Calculated properties

We ran harmonic transition-state theory on RPBE//rev-vdW-DF2 on the reaction SiH2Cl2* → SiHCl2* + H* on Si-terminated C54-TiSi2(111) precovered with 10.3 CH3 per nm² (1.36 nm² cell) (remark: the surface itself rearranges; the layer rearranges into a lower form than its reference; an adsorbed state may be short-lived; the layer has a lower arrangement that the search missed; counts from the reactant's rearranged layer; may include a further rebuilding of the surface; the barrier may be too low, as DFT didn't follow the whole path; the reactant is unbound in this method, so this means little) and found that its log10 of the forward rate constant in s⁻¹ at 200 °C is -12.8, its log10 of the forward rate constant in s⁻¹ at 300 °C is -8.4 and its log10 of the forward rate constant in s⁻¹ at 400 °C is -5.3. When the reaction Si-Si + HCl → Si-Cl + H-Si of one molecule with one Si-Si bond in SiOₓ glass (x = 1.75, simulated as Si40O70) (at one 2.38 Å bond picked as typical, with the attacked Si bonded to 3 O and 1 Si, and the leaving Si to 3 O and 1 Si at angles of 107°, 108° and 118° to the bond, with the molecule beside it, before it reacts) is calculated with r2SCAN+rVV10 (remark: the glass is a bond-switching model), the net atomic charge on the attacked Si (Bader) is 2.46 e, the atoms-in-molecules (AIM) net charge of the leaving silicon is 2.53 e, the Bader charge on the Cl atom of the molecule is -0.33 e and the QTAIM charge of the transferred H atom is 0.33 e. We ran r2SCAN with half a core hole on an O atom (neighbours Ga at 1.85 Å (which has 4 O), Ga at 1.98 Å (5 O), In at 2.13 Å (5 O); 3.13 Å from the defect) at an O vacancy (charge 0; the missing O was bonded to 4 In; nearest metals In at 1.9 Å, In at 2.1 Å, In at 2.2 Å, Ga at 3.3 Å and In at 3.6 Å) in amorphous In-Ga oxide (In:Ga = 1:2) (remark: such values missed their lab check; a learned potential made the glass) and found that its O K-edge onset energy relative to that of the same atom in the defect-free cell is -0.41 eV and its O K-edge absorption centroid shift relative to the same atom without the defect is 0.12 eV. When a C atom (in C2H5; bonded to 3 H and C; one of 2 alike) of reacted AlEt3 (split into C2H5Al (on Pt) and 2 × C2H5 (on Pt)) on clean (111) surface of platinum (coverage 0.94 per nm²) is calculated with r2SCAN+rVV10 (remark: other products may be lower), the shortest C–H bond is 1.09 angstrom, the largest bond length d(C–H) is 1.10 angstrom, the C–C bond length is 1.51 angstrom and the height relative to the topmost heavy atom of the surface before adsorption is 2.9 angstrom. When an O atom (neighbours Ga at 1.97 Å (which has 6 O), In at 2.09 Å (4 O), In at 2.09 Å (5 O); 3.55 Å from the defect) at an O vacancy holding one H (charge -1; as H on metal; the missing O was bonded to 1 In, 1 Ga and 2 Zn; nearest metals Ga at 1.7 Å, Zn at 1.9 Å, Zn at 1.9 Å, In at 2.6 Å and Ga at 3.2 Å) in amorphous In-Ga-Zn oxide (In:Ga:Zn = 4:2:3) is calculated with r2SCAN ΔSCF (remark: not checked against measurements; a learned potential made the glass; metals trap two of the electrons, and in HSE06 such forms are almost never as stable as charge +1; without the cell's charged background, about 0.2 eV higher per unit of positive charge), the EB(O 1s) − ⟨EB(O 1s, defect-free film)⟩ is -0.37 eV. When a surface O atom (bonded to H and 2 Zn; accepting an H bond from O; 0.2 Å above the adsorbate-free surface's top heavy atom) beside the adsorbed product of the step O-H* + InEt3 → O-InEt2* + C2H6 on hydroxylated wurtzite ZnO(0001), with 5.6 bridging OH per nm² (coverage 0.92 per nm²) is calculated with r2SCAN on r2SCAN+rVV10 geometries (remark: the slab has an unscreened polarization field; the product may have lower forms), the Bader atomic charge q(O) in the electronic ground state is -1.28 e and the Bader charge of O with the core hole (hole charge included) is -0.81 e. When inward hopping of N atoms at the IrAl(110) surface with Al/Ir termination (the most weakly bound atom of an adsorbed layer of 5.9 N atoms/nm² (3 per cell), with the others left on the surface, from its most stable site up to 2.15 Å deep to that 2.15 to 4.3 Å deep) is calculated with r2SCAN+rVV10 on rescaled rev-vdW-DF2 geometries (remark: not checked against measurements; the layer reconstructs the surface, and other reconstructions may be lower), the overall energy barrier without zero-point correction is 2.58 eV. When HO2⁻-induced Ta–O scission in TaO(OH)2-OTaO(OH)2 (a cluster mimicking Ta2O5) in aqueous medium via a pathway that preserves the reagent's O–O bond (3 further explicit waters, etchant at 1 mol/L, a path on which the metal first binds the new group) is calculated with LC-ωPBE-D3(BJ)/SMD//B3LYP-D4 (remark: this method missed its lab check; the change with temperature is unreliable; the metal has fewer neighbors than in many solids, so may react far more easily than its film; the metal may hold too few waters; ωB97M-V's barriers on metals are below measured ones; forms with a further bridge, which can be much lower, were left out), the log10 of the pseudo-first-order Eyring rate constant per bond in s⁻¹ at 80 °C and 1 mol/L etchant is 2.9. When an O atom (neighbours Ga at 1.81 Å (which has 4 O), Zn at 1.93 Å (4 O), Zn at 1.93 Å (4 O)) in a-Ga-Zn-O (cation ratio Ga:Zn = 2:1) (defect-free, quenched sample 6, 1 eV broadening, energy scale calibrated to ZnO's measured peak) is calculated with r2SCAN with half a core hole (remark: such values missed their lab check; a learned potential made the glass), the O K-edge onset energy (σ = 0.25 Mb) is 532.23 eV, the center of mass of the O K-edge XAS spectrum between 528 and 548 eV is 538.99 eV, the location of the 1st of 2 maxima in the O K-edge absorption cross-section is 536.3 eV and the hν at the 2nd of 2 O K-edge absorption maxima is 547.3 eV. When Hf on Si's site next to Sn on Si's site in α-quartz SiO2 (P3221) (charge +1, spin 1/2, about C1 symmetry, nucleus: Hf with 6 O at 1.89 to 2.76 Å, part of the defect, 2.28 Å from the atom with the most spin) is calculated with HSE06 (remark: the isotropic part lacks core polarization), the Hf-177 isotropic HFCC is -20.4 MHz and the ¹⁷⁷Hf dipolar HFC A_dip (A∥ = A_iso + 2A_dip) is -0.36 MHz. We ran RPBE + Boltzmann transport on LiIr3 (Imm2) (remark: the same calculation in r2SCAN missed its lab check) and found that its electrical resistivity due to phonon scattering at 295 K, current along a is 10.5 μΩ cm, its ρph along the b axis at 295 K is 26.4 μΩ cm, its electron-phonon resistivity at 295 K along [001] is 19.2 μΩ cm and its direction-averaged phonon-limited resistivity at 295 K is 16.2 μΩ cm. When an ordered monolayer of the phosphonic acid C10H6F17O3P (R-PO(OH)2 → RPO3H* + H*, R = 1H,1H,2H,2H-perfluorodecyl, H* on a surface anion) on bare rutile TiO2(110) (2.61 molecules per nm², 1 per cell) is calculated with rev-vdW-DF2 (remark: not checked against measurements; sensitive to the slab's thickness), the energy of reaction per attached molecule starting from the unfunctionalised substrate and the gas (negative if downhill) is -3.20 eV and the reaction energy per unit area relative to the uncoated surface and gas-phase molecules (negative = favorable) is -8.4 eV/nm².